DFT results

Formula & Symmetry & Theory & Calculated bandgap energy [eV] \\
\hline
Au2BiScO4 & P-3m1 & HSE06 & 2.23 \\